1. CsSnI3 (P4/mbm), (110) surface, ending in half a plane of Sn2I2 over I: r2SCAN+rVV10 mean of the two principal surface stresses (tension positive) 0.0 N/m
2. monoclinic zirconium dioxide (P21/c), (La_{Zr} + Al_{Zr}) complex: hybrid DFT (HSE06) (remark: shallow levels aren't counted) lowest stable charge state -2 e
3. BeMgSe2 (I-42d), Al_{Be} defect: r2SCAN with HSE06 band edges (remark: further charges may be stable) charge-state transition level (+/-) referenced to the VBM 3.41 eV, charge-state transition level (+/-) under the CBM 0.24 eV
4. magnesium thioaluminate (MgAl2S4) (Pnma), Be_{Al} defect, Wyck. 4c, x/a = 0.41, y/b = 0.25, z/c = 0.91: r2SCAN with HSE06 band edges free-to-bound emission linewidth at 300 K (electron capture in charge state 0) 0.50 eV
5. zincblende gallium arsenide (F-43m), Si_{Ga} defect: r2SCAN with HSE06 band edges (remark: further charges may be stable) charge-state transition level (+/0) under the CBM 0.01 eV [experiment: GaAs (F-43m): defect level below the conduction band 5.8 meV (for Si, shallow donor)]
6. BiAsO4 (P21/c), interstitial As: r2SCAN with HSE06 band edges charge-state transition level (5+/3+) referenced to the VBM 1.58 eV, charge-state transition level (5+/3+) under the CBM 3.24 eV, charge-state transition level (3+/+) referenced to the VBM 2.94 eV, charge-state transition level (3+/+) under the CBM 1.88 eV, charge-state transition level (+/0) referenced to the VBM 3.01 eV, charge-state transition level (+/0) under the CBM 1.81 eV
7. Ga2CuAgTe2Se2 (C2), Vac_{Se} defect, under the most favorable growth conditions for the defect: r2SCAN+rVV10 with HSE06 band edges defect formation energy ΔHD,q (q = +2, EF = EV) 1.63 eV, defect formation energy ΔHD,q (q = 0, EF = EV) 1.48 eV, defect formation energy ΔHD,q (q = -1, EF = EV) 2.55 eV, defect formation energy ΔHD,q (q = -2, EF = EV) 3.62 eV
8. Sr2V0.75Ti0.25O4 (I4/mmm), chemically disordered alloy: hybrid DFT (HSE06) computed band gap 2.47 eV
9. Ga3Ti2Zr3 (P63/mcm), dilute limit of Cu doping: DFT (r2SCAN) (remark: it replaces Ga; with a chemical potential of -1.44 eV for the replaced atom) ΔH_sol (elemental solute reference) 0.20 eV
10. SrSb2F12 (P-1), F_{i} defect: hybrid DFT (HSE06) charge-state transition level (+/0) referenced to the VBM 2.06 eV, charge-state transition level (+/0) under the CBM 5.18 eV, charge-state transition level (0/-) referenced to the VBM 2.67 eV, charge-state transition level (0/-) under the CBM 4.57 eV
11. wurtzite BeO (P63mc), vacancy of O next to a vacancy of O: hybrid DFT (HSE06) metastable charge-state transition level (3+/2+) referenced to the VBM 2.77 eV, metastable charge-state transition level (3+/2+) under the CBM 6.81 eV, metastable charge-state transition level (2-/3-) referenced to the VBM 8.86 eV, metastable charge-state transition level (2-/3-) under the CBM 0.72 eV
12. K2NiF4-type dicalcium silicate(110) surface, terminated by half a layer of O over Ca2SiO2: DFT (r2SCAN) shift of the outer O atoms toward the vacuum, relative to the slab midplane -0.13 Å
13. GaCdSbSe (R3m): r2SCAN+rVV10 with HSE06 band edges p-type doping limit above the VBM -0.32 eV, n-type doping limit (E_CBM − EF) -0.28 eV
14. α-FeSO4 (Cmcm), (110) surface, ending in half a plane of Fe over O, from the bulk band edges: r2SCAN+U IP 5.93 eV
15. copper(I) nitride (Cu3N) (Pm-3m), (110)-oriented surface, terminated by CuN over 2 Cu, from the bulk band edges: DFT (r2SCAN) IP 5.60 eV
16. SrCa(O2)2 (C2), (10-1) surface, ending in 2 O over SrCa, from the bulk band edges: DFT (r2SCAN) IP 4.84 eV
17. SnSbSe3(101) surface (P21/m), terminated by SnSe over Se: r2SCAN+rVV10 shift of the outer Se atoms toward the vacuum, relative to the slab midplane -0.11 Å, shift of the outer Sn atoms toward the vacuum, relative to the slab midplane 0.13 Å
18. GaTeCl (Pnnm), Te_{Cl} defect, under the most favorable growth conditions for the defect: r2SCAN+rVV10 with HSE06 band edges defect formation energy E^f for a mid-gap Fermi level 1.12 eV
19. bismuthinite (bismuth(III) sulfide), Mg_{Bi} defect, Wyck. 4c, x/a = 0.34, y/b = 0.25, z/c = 0.97: hybrid DFT (HSE06) charge-state transition level (+/-) referenced to the VBM 0.74 eV, charge-state transition level (+/-) under the CBM 1.24 eV
20. 2H-molybdenum disulphide (P63/mmc), Vac_{S} defect: DFT (r2SCAN) charge-state transition level (0/-) referenced to the VBM 0.63 eV, charge-state transition level (-/2-) referenced to the VBM 1.20 eV
21. 2H-WS2 (P63/mmc), Cl on S's site next to Ta on W's site: hybrid DFT (HSE06) E_bind (isolated defects minus complex) for Fermi level at the valence band maximum 0.77 eV, E_bind (isolated defects minus complex) for Fermi level in the middle of the gap 0.77 eV, E_bind (isolated defects minus complex) for Fermi level at the conduction band minimum 0.38 eV, E_bind (isolated defects minus complex) for neutral defects 1.89 eV
22. Ga5W2(201) surface (P4/mbm), terminated by half a layer of Ga over WGa: DFT (r2SCAN) mean of the two principal surface stresses (tension positive) 3.1 N/m
23. germanium (Ge), Sn interstitial migration, diamond-cubic, net charge 0: DFT (r2SCAN) (remark: The lowest form's or the saddle's largest moves, in the smaller cell and then in HSE06, add up to over 0.8 Å, so HSE06's value is less sure) migration energy for three-dimensional diffusion 1.02 eV
24. trirutile zinc antimonate, Si_{Sb} defect, under the most favorable growth conditions for the defect: r2SCAN with HSE06 band edges defect formation energy ΔHD,q (q = +1, EF = EV) 3.25 eV, defect formation energy ΔHD,q (q = 0, EF = EV) 3.18 eV, defect formation energy ΔHD,q (q = -1, EF = EV) 4.47 eV